{"compound": "P adatom on Hf(0001)", "method": "DFT-PBEsol", "d_min(adatom–Hf) at the lowest-energy adsorption site [angstrom]": 2.52, "adsorption height at the most stable site, measured from the clean surface's topmost atom [angstrom]": 1.71, "absolute Hirshfeld spin moment of the adatom at its most stable site [Bohr magnetons]": 0.00, "relative energy of the hcp site with respect to the fcc site [eV]": 0.043}